Calculated properties

According to SevenNet-0 (machine-learned potential), Ti substituting for Ca (Ti_{Ca}) (next to 6 As and 6 Cu) in Ca3Cu2Ni2As4 (P-3m1, #164) (1 of 9 replaced) has a substitution energy E_sub of 1.48 eV.